First-principles data

BaDyCuTe3 (space group Cmcm) by r2SCAN+rVV10 => band centre from the valence band top (filled shells, Te 5s) -11.00 eV, electrons per atom (filled shells, Te 5p) 4.9, band centre from the valence band top (filled shells, Te 5p) -2.62 eV
KCoZrS3 (space group P21/m) by r²SCAN => band centre from the valence band top (filled shells, S 3p) -3.62 eV
RbIn4Br5 (space group I4/m) by r2SCAN+rVV10 => band centre from the valence band top (filled shells, Br 4p) -2.95 eV
K2NaGaP2 (space group Ibam) by r2SCAN+rVV10 => band centre from the valence band top (filled shells, P 3p) -1.37 eV
Ba3MnNpS6 (space group R-3c) by r2SCAN+rVV10 => band centre from the valence band top (filled shells, Np 5f) -1.46 eV, electrons per atom (filled shells, S 3p) 5.1, band centre from the valence band top (filled shells, S 3p) -2.64 eV
Hg3PaTe2Cl6 (space group P2_1/c) by r2SCAN+rVV10 => band centre from the valence band top (filled shells, Te 5s) -12.44 eV, electrons per atom (filled shells, Te 5p) 4.4, band centre from the valence band top (filled shells, Te 5p) -3.67 eV, electrons per atom (filled shells, Cl 3p) 5.4, band centre from the valence band top (filled shells, Cl 3p) -4.09 eV
Na3Tl3MnI8 (space group R-3m) by r2SCAN+U+rVV10 => band centre from the valence band top (filled shells, I 5p) -1.75 eV
K2CdHfS4 (space group P2/m) by r²SCAN => band centre from the valence band top (filled shells, S 3p) -2.28 eV
K3GaSe3 (space group P2_1/c) by r2SCAN+rVV10 => band centre from the valence band top (filled shells, Se 4p) -1.12 eV
ordered Cs1.5K0.5NpSe3 (space group C2/m) by r2SCAN+rVV10 => band centre from the valence band top (filled shells, Np 5f) -0.87 eV, electrons per atom (filled shells, Se 4p) 4.8, band centre from the valence band top (filled shells, Se 4p) -1.53 eV
Dy4Te3S4 (space group C2/m) by r2SCAN+rVV10 => band centre from the valence band top (filled shells, S 3p) -2.33 eV
CuAl2Se3I (space group Cm) by r2SCAN+rVV10 => band centre from the valence band top (filled shells, I 5p) -3.20 eV
Ag2Cr3NbS8 (space group P1) by r²SCAN => band centre from the valence band top (filled shells, S 3p) -2.90 eV
K2Li2UTe4 (space group C2/m) by r2SCAN+rVV10 => band centre from the valence band top (filled shells, Te 5s) -10.11 eV, electrons per atom (filled shells, Te 5p) 4.8, band centre from the valence band top (filled shells, Te 5p) -1.68 eV
CsZnScSe3 (space group Cmcm) by r2SCAN+rVV10 => band centre from the valence band top (filled shells, Se 4p) -2.08 eV
BaSn2S3 (space group Pm) by r2SCAN+rVV10 => band centre from the valence band top (filled shells, S 3p) -2.79 eV
TlScP2S7 (space group C2) by r2SCAN+rVV10 => band centre from the valence band top (filled shells, S 3p) -2.34 eV
K2Pa2Se5 (space group Cmce) by r2SCAN+rVV10 => band centre from the valence band top (filled shells, Se 4p) -3.37 eV
K2Pb2SeS2 (space group C2/m) by r2SCAN+rVV10 => band centre from the valence band top (filled shells, Se 4p) -1.08 eV, electrons per atom (filled shells, S 3p) 4.8, band centre from the valence band top (filled shells, S 3p) -2.18 eV
KPtPaSe3 (space group Cmcm) by r2SCAN+rVV10 => band centre from the valence band top (filled shells, Pa 5f) -1.69 eV, electrons per atom (filled shells, Se 4p) 4.4, band centre from the valence band top (filled shells, Se 4p) -3.54 eV
BaHgNpBr6 (space group P312) by r2SCAN+rVV10 => band centre from the valence band top (filled shells, Np 5f) -1.64 eV, electrons per atom (filled shells, Br 4p) 5.4, band centre from the valence band top (filled shells, Br 4p) -2.80 eV
Rb5Pa3Te8 (space group R-3m) by r2SCAN+rVV10 => band centre from the valence band top (filled shells, Te 5s) -11.16 eV, electrons per atom (filled shells, Te 5p) 4.7, band centre from the valence band top (filled shells, Te 5p) -2.75 eV
MgMnIn2Br6 (space group P-1) by r2SCAN+U+rVV10 => band centre from the valence band top (filled shells, Br 4p) -2.26 eV
La2MgZnTe5 (space group Cmc2_1) by r2SCAN+rVV10 => band centre from the valence band top (filled shells, Te 5s) -10.76 eV, electrons per atom (filled shells, Te 5p) 4.8, band centre from the valence band top (filled shells, Te 5p) -2.26 eV